DFT results

With r2SCAN, we obtain for an O atom (bonded to 3 Ga at 1.86 to 2.01 Å) in amorphous In-Ga oxide (In:Ga = 1:5) (defect-free, quenched sample 7) (remark: such values missed their lab check; a learned potential made the glass) a quadrupole coupling C_Q of ¹⁷O of 6.58 MHz and a field-gradient asymmetry η of 0.70. Calculations on an O atom (bonded to 3 In; to 3 In and 1 Zn without the defect; 2.33 Å from the defect) at an O vacancy (charge +2; the missing O was bonded to 4 In; nearest metals In at 1.7 Å, In at 2.5 Å, In at 2.7 Å, In at 2.7 Å and Zn at 3.5 Å) in amorphous In-Zn oxide (In:Zn = 1:1) with r2SCAN (remark: such values missed their lab check; a learned potential made the glass; the structure isn't a minimum in HSE06) yield a quadrupole coupling C_Q of ¹⁷O of 5.80 MHz and a field-gradient asymmetry η of 0.35. Calculations on an O atom (bonded to 2 Ga and 1 Zn; 2.94 Å from the defect) at an O vacancy (charge 0; the missing O was bonded to 2 Ga and 2 Zn; nearest metals Ga at 1.5 Å, Zn at 1.6 Å, Zn at 2.3 Å, Ga at 2.7 Å and Ga at 3.5 Å) in amorphous In-Ga-Zn-O (In:Ga:Zn = 1:3:6) with LAK on r2SCAN geometries (remark: such values missed their lab check; a learned potential made the glass) yield a quadrupole coupling C_Q of ¹⁷O of 5.42 MHz. With r2SCAN, we obtain for an O atom (bonded to 4 Ga at 1.85 to 2.26 Å) in amorphous In-Ga-Zn oxide (In:Ga:Zn = 1:4:1) (defect-free, quenched sample 4) (remark: such values missed their lab check; a learned potential made the glass) a quadrupole coupling C_Q of ¹⁷O of 2.98 MHz and a field-gradient asymmetry η of 0.83. Calculations on an O atom (bonded to 2 In and 1 Ga; 2.77 Å from the defect) at an O vacancy (charge 0; the missing O was bonded to 2 Ga; nearest metals Ga at 1.6 Å, Ga at 1.7 Å, Ga at 2.6 Å, In at 3.3 Å and In at 3.5 Å) in non-crystalline In-Ga oxide of metal composition In:Ga = 1:2 with r2SCAN (remark: such values missed their lab check; a learned potential made the glass) yield a quadrupole coupling C_Q of ¹⁷O of 5.14 MHz and a field-gradient asymmetry η of 0.47. With HSE06 on r2SCAN geometries, we obtain for an O atom (bonded to 3 In at 2.03 to 2.16 Å) in non-crystalline In-Zn oxide of metal composition In:Zn = 5:1 (defect-free, quenched sample 7) (remark: such values missed their lab check; a learned potential made the glass) a quadrupole coupling C_Q of ¹⁷O of 5.50 MHz. With HSE06 on r2SCAN geometries, we obtain for an O atom (bonded to 1 In and 2 Ga; 2.65 Å from the defect) at interstitial H (charge -1; as H on metal; nearest metals Zn at 1.6 Å, Ga at 1.7 Å, Zn at 3.0 Å, Ga at 3.2 Å and In at 3.3 Å) in InGaZnO4 (amorphous, quench rate = 3 K/ps) (remark: such values missed their lab check; a learned potential made the glass; usually not the lowest form at this charge) a quadrupole coupling C_Q of ¹⁷O of 4.33 MHz. With LAK on r2SCAN geometries, we obtain for an O atom (bonded to 2 Ga and 1 Zn; 2.53 Å from the defect) at interstitial H (charge +1; as a hydroxyl; nearest metals Zn at 2.3 Å, Ga at 2.3 Å, Zn at 2.4 Å, Ga at 2.6 Å and Ga at 2.6 Å) in amorphous Ga-Zn oxide (Ga:Zn = 1:1) (remark: such values missed their lab check; a learned potential made the glass) a quadrupole coupling C_Q of ¹⁷O of 5.52 MHz. Calculations on an O atom (bonded to 2 In and 1 Ga at 1.83 to 2.13 Å) (the lower in coupling of 2 such) in amorphous In-Ga-Zn oxide (In:Ga:Zn = 3:2:1) (defect-free, quenched sample 5) with r2SCAN (remark: such values missed their lab check; a learned potential made the glass) yield a quadrupole coupling C_Q of ¹⁷O of 4.52 MHz and a field-gradient asymmetry η of 0.36. With LAK on r2SCAN geometries, we obtain for an O atom (bonded to 3 In and 1 Zn; 3.32 Å from the defect) at interstitial H (charge -1; as a hydroxyl; nearest metals In at 2.6 Å, Zn at 2.6 Å, Zn at 2.6 Å, In at 2.7 Å and In at 2.8 Å) in amorphous In-Ga-Zn-O (In:Ga:Zn = 2:1:2) (remark: such values missed their lab check; a learned potential made the glass; it may ionize in a larger cell; metals trap two of the electrons, and in HSE06 such forms are almost never as stable as charge +1) a quadrupole coupling C_Q of ¹⁷O of 1.43 MHz. Calculations on an O atom (bonded to 3 In and 1 Ga; 3.85 Å from the defect) at an O vacancy (charge 0; the missing O was bonded to 1 In and 2 Zn; nearest metals Zn at 1.6 Å, In at 1.6 Å, Zn at 1.9 Å, Ga at 3.4 Å and Ga at 3.6 Å) in amorphous In-Ga-Zn-O (In:Ga:Zn = 1:2:1) with LAK on r2SCAN geometries (remark: such values missed their lab check; a learned potential made the glass) yield a quadrupole coupling C_Q of ¹⁷O of 2.37 MHz. Calculations on an O atom (bonded to 3 In; 2.85 Å from the defect) at an O vacancy holding one H (charge +1; as H on metal; the missing O was bonded to 4 In; nearest metals In at 1.9 Å, In at 2.2 Å, In at 2.2 Å, In at 2.7 Å and In at 3.4 Å) in amorphous In2O3 with r2SCAN (remark: such values missed their lab check; a learned potential made the glass; the sign means little, as η is near 1) yield a quadrupole coupling C_Q of ¹⁷O of 4.48 MHz and a field-gradient asymmetry η of 0.91. With r2SCAN, we obtain for an O atom (bonded to 4 Zn at 1.93 to 2.04 Å) in non-crystalline In-Zn oxide of metal composition In:Zn = 1:5 (defect-free, quenched sample 5) (remark: such values missed their lab check; a learned potential made the glass; the sign means little, as η is near 1) a quadrupole coupling C_Q of ¹⁷O of -2.57 MHz and a field-gradient asymmetry η of 0.95. With LAK on r2SCAN geometries, we obtain for an O atom (bonded to 2 Ga and 1 Zn; 2.88 Å from the defect) at an O vacancy holding two H (charge 0; as two H on metals; the missing O was bonded to 3 Ga; nearest metals Ga at 1.8 Å, Ga at 2.1 Å, Ga at 2.2 Å, Ga at 3.1 Å and Zn at 3.4 Å) in non-crystalline Ga-Zn oxide of metal composition Ga:Zn = 5:1 (remark: such values missed their lab check; a learned potential made the glass) a quadrupole coupling C_Q of ¹⁷O of 4.93 MHz. Calculations on an O atom (bonded to 3 In at 2.07 to 2.16 Å) in amorphous In-Ga-Zn-O (In:Ga:Zn = 3:1:1) (defect-free, quenched sample 8) with HSE06 on r2SCAN geometries (remark: such values missed their lab check; a learned potential made the glass) yield a quadrupole coupling C_Q of ¹⁷O of 3.85 MHz. Calculations on an O atom (bonded to 4 Zn; 2.70 Å from the defect) at interstitial H (charge -1; as H on metal; nearest metals Zn at 1.8 Å, Zn at 1.8 Å, Zn at 2.6 Å, Zn at 2.8 Å and Zn at 2.8 Å) in non-crystalline Ga-Zn oxide of metal composition Ga:Zn = 1:5 with LAK on r2SCAN geometries (remark: such values missed their lab check; a learned potential made the glass; usually not the lowest form at this charge) yield a quadrupole coupling C_Q of ¹⁷O of 2.44 MHz. Calculations on an O atom (bonded to 3 In and 1 Ga; 2.91 Å from the defect) at interstitial H (charge -1; as H on metal; nearest metals Ga at 1.7 Å, In at 1.9 Å, Ga at 3.0 Å, In at 3.2 Å and In at 3.4 Å) in amorphous In-Ga oxide (In:Ga = 2:1) with HSE06 on r2SCAN geometries (remark: such values missed their lab check; a learned potential made the glass; the structure isn't a minimum in HSE06; usually not the lowest form at this charge) yield a quadrupole coupling C_Q of ¹⁷O of -1.89 MHz. Calculations on an O atom (bonded to 2 In and 2 Zn; 3.86 Å from the defect) at interstitial H (charge -1; as a hydroxyl; nearest metals In at 2.5 Å, Zn at 2.5 Å, In at 2.6 Å, In at 2.7 Å and In at 3.0 Å) in non-crystalline In-Zn oxide of metal composition In:Zn = 2:1 with HSE06 on r2SCAN geometries (remark: such values missed their lab check; a learned potential made the glass; it may ionize in a larger cell; metals trap two of the electrons, and in HSE06 such forms are almost never as stable as charge +1) yield a quadrupole coupling C_Q of ¹⁷O of -3.20 MHz. With LAK on r2SCAN geometries, we obtain for an O atom (bonded to 3 Ga; 2.03 Å from the defect) at an O vacancy (charge 0; the missing O was bonded to 3 Ga; nearest metals Ga at 1.4 Å, Ga at 1.7 Å, Ga at 2.3 Å, Ga at 3.3 Å and Ga at 3.4 Å) in amorphous Ga2O3 (a-Ga2O3) (remark: such values missed their lab check; a learned potential made the glass; includes a lasting rearrangement of the glass) a quadrupole coupling C_Q of ¹⁷O of 4.49 MHz. With HSE06 on r2SCAN geometries, we obtain for an O atom (bonded to 2 In and 1 Ga at 1.79 to 2.19 Å) in amorphous In-Ga-Zn-O (In:Ga:Zn = 2:3:1) (defect-free, quenched sample 7) (remark: such values missed their lab check; a learned potential made the glass) a quadrupole coupling C_Q of ¹⁷O of 6.45 MHz. With LAK on r2SCAN geometries, we obtain for an O atom (bonded to 3 In and 1 Zn; 3.36 Å from the defect) at an O vacancy holding two H (charge 0; as two H on metals; the missing O was bonded to 4 In; nearest metals In at 2.1 Å, In at 2.2 Å, In at 2.5 Å, In at 2.5 Å and Ga at 3.6 Å) in amorphous In-Ga-Zn-O (In:Ga:Zn = 3:1:2) (remark: such values missed their lab check; a learned potential made the glass) a quadrupole coupling C_Q of ¹⁷O of -2.30 MHz. Calculations on an O atom (bonded to 2 Ga and 1 Zn; 3.98 Å from the defect) at an O vacancy (charge 0; the missing O was bonded to 2 Ga and 1 Zn; nearest metals Ga at 1.2 Å, Ga at 1.5 Å, Zn at 2.7 Å, Ga at 3.5 Å and Zn at 3.6 Å) in non-crystalline Ga-Zn oxide of metal composition Ga:Zn = 2:1 with HSE06 on r2SCAN geometries (remark: such values missed their lab check; a learned potential made the glass; includes a lasting rearrangement of the glass) yield a quadrupole coupling C_Q of ¹⁷O of 6.16 MHz. Calculations on an O atom (bonded to 3 In and 1 Ga; 3.31 Å from the defect) at an O vacancy holding one H (charge -1; as H on metal; the missing O was bonded to 2 In and 2 Ga; nearest metals Ga at 1.9 Å, In at 2.1 Å, In at 2.2 Å, Ga at 2.3 Å and Ga at 3.6 Å) in amorphous In-Ga oxide (In:Ga = 1:1) with HSE06 on r2SCAN geometries (remark: such values missed their lab check; a learned potential made the glass; metals trap two of the electrons, and in HSE06 such forms are almost never as stable as charge +1) yield a quadrupole coupling C_Q of ¹⁷O of -2.03 MHz. Calculations on an O atom (bonded to 1 In, 1 Ga and 2 Zn; 3.93 Å from the defect) at interstitial H (charge -1; as a hydroxyl; nearest metals Ga at 2.3 Å, Zn at 2.4 Å, In at 2.7 Å, Zn at 2.8 Å and In at 2.9 Å) in amorphous In-Ga-Zn-O (In:Ga:Zn = 5:1:3) with LAK on r2SCAN geometries (remark: such values missed their lab check; a learned potential made the glass; it may ionize in a larger cell; metals trap two of the electrons, and in HSE06 such forms are almost never as stable as charge +1; includes a lasting rearrangement of the glass) yield a quadrupole coupling C_Q of ¹⁷O of -1.46 MHz. Calculations on an O atom (neighbours Zn at 1.95 Å (which has 4 O), Zn at 1.98 Å (3 O), Ga at 2.00 Å (4 O), Zn at 2.10 Å (4 O); 2.28 Å from the defect) at an O vacancy (charge 0; the missing O was bonded to 2 Ga and 2 Zn; nearest metals Ga at 1.5 Å, Zn at 1.5 Å, Ga at 1.9 Å, Zn at 2.9 Å and Ga at 3.5 Å) in amorphous Ga-Zn oxide (Ga:Zn = 1:2) with LAK on r2SCAN geometries (remark: such values missed their lab check; a learned potential made the glass) yield a quadrupole coupling C_Q of ¹⁷O of -3.78 MHz and a field-gradient asymmetry η of 0.20. Calculations on an O atom (bonded to 1 In and 2 Ga; 2.64 Å from the defect) at an O vacancy (charge +2; the missing O was bonded to 3 In and 1 Ga; nearest metals In at 2.0 Å, In at 2.0 Å, Ga at 2.2 Å, In at 2.6 Å and Ga at 3.7 Å) in non-crystalline In-Ga oxide of metal composition In:Ga = 3:1 with LAK on r2SCAN geometries (remark: such values missed their lab check; a learned potential made the glass) yield a quadrupole coupling C_Q of ¹⁷O of 4.82 MHz. Calculations on an O atom (bonded to 1 Ga and 2 Zn; 3.07 Å from the defect) at interstitial H (charge +1; as a hydroxyl; nearest metals Ga at 2.3 Å, Zn at 2.4 Å, Zn at 2.4 Å, Ga at 2.7 Å and Zn at 2.7 Å) in amorphous In-Ga-Zn-O (In:Ga:Zn = 1:3:2) with HSE06 on r2SCAN geometries (remark: such values missed their lab check; a learned potential made the glass; the sign means little, as η is near 1) yield a quadrupole coupling C_Q of ¹⁷O of 3.20 MHz. Calculations on an O atom (bonded to 3 In and 1 Zn; 3.31 Å from the defect) at an O vacancy holding one H (charge -1; as H on metal; the missing O was bonded to 2 In and 1 Ga; nearest metals In at 1.9 Å, Ga at 1.9 Å, In at 2.4 Å, Zn at 2.6 Å and Zn at 3.3 Å) in amorphous In-Ga-Zn-O (In:Ga:Zn = 2:1:3) with LAK on r2SCAN geometries (remark: such values missed their lab check; a learned potential made the glass; it may ionize in a larger cell; metals trap two of the electrons, and in HSE06 such forms are almost never as stable as charge +1) yield a quadrupole coupling C_Q of ¹⁷O of 2.20 MHz.